First-principles data

crystal; symmetry; method; mean electron mass [m_e]
trigonal CsLaPbF6; P3, no. 143; HSE06; 1.44